Simulation summary

Q: What does r²SCAN give for NaMgIrH₆ (P-43m)?
A: The n-type DOS effective mass is 1.2 m₀, the 300 K effective density of conduction-band states NC is 3.2e+19 per cm³, the gap to the next-higher conduction band is 0.00 eV, the hole mass is 21 m₀, the m*_DOS,h is 31 m₀ and the effective density of states in the valence band at 300 K is 4.2e+21 per cm³.